Computed values

We ran rSCAN on tetragonal BaFe2O6Sn (P4/mmm, No. 123) and found that its net magnetic moment μ is 0.78 μB per atom.

When MoCr2AlC2 (P63/mmc) is calculated with DFT (PBEsol), the net magnetic moment μ is 0.24 μB per atom.

When tetragonal AlGaNi6 (P4/mmm, No. 123) is calculated with HSE06 hybrid DFT, the net magnetic moment μ is 0.30 μB per atom.

When tetragonal Cu2FeNi9 (P4/mmm, No. 123) (ε_[001] = -1.2%, uniaxial) is calculated with mTASK, the net magnetic moment μ is 0.78 μB per atom.

When orthorhombic NbO4V (Cmm2, No. 35) (up-up-down magnetic order) is calculated with HSE06 hybrid DFT, the net magnetic moment μ is 0.11 μB per atom.

We ran DFT-LDA on tetragonal Fe2S6Te (P4_2/mnm, No. 136) (P = 10 GPa) and found that its net magnetic moment μ is 0.29 μB per atom.

When hexagonal B2Fe (P6/mmm, No. 191) is calculated with WC, the net magnetic moment μ is 0.21 μB per atom.

When tetragonal CuMnZn6 (P4/mmm, No. 123) ((001) plane strained biaxially by +2%) is calculated with PBEsol+SOC, the net magnetic moment μ is 0.38 μB per atom.

We ran DFT-LDA on tetragonal Cu3MoTi4 (P4/mmm, No. 123) and found that its net magnetic moment μ is 0.19 μB per atom.

We ran DFT (PBEsol) on CsNpCuS3 (Cmcm) (+2% uniaxial strain along [010]) and found that its net magnetic moment μ is 0.50 μB per atom.

When trigonal Al3Co4Nb2 (P-3m1, No. 164) is calculated with DFT-LDA, the net magnetic moment μ is 0.15 μB per atom.

When trigonal CuNi (P3m1, No. 156) (P = 2 GPa) is calculated with r2SCAN+rVV10, the net magnetic moment μ is 0.28 μB per atom.